Computed values

formula & system & functional & remark & O K-edge XANES peak height (absolute cross section, peak 1 of 4) [Mb] & absolute height of the 2nd of 4 peaks in the oxygen K-edge absorption spectrum [Mb] & O K-edge absorption cross section at the 3rd of 4 peaks [Mb] & O K-edge absorption cross section at the 4th of 4 peaks [Mb] \\
\hline
amorphous InGaZnO4 of low density (5.53 g/cm³) & O atom (neighbours In at 2.06 Å (which has 5 O), In at 2.10 Å (5 O), In at 2.12 Å (5 O), Zn at 2.23 Å (5 O)), defect-free, quenched sample 4, 1 eV broadening, energy scale calibrated to ZnO's measured peak & LAK with a full core hole on r2SCAN geometries & not checked against measurements; a learned potential made the glass & 1.03 & 0.79 & 0.61 & 0.47 \\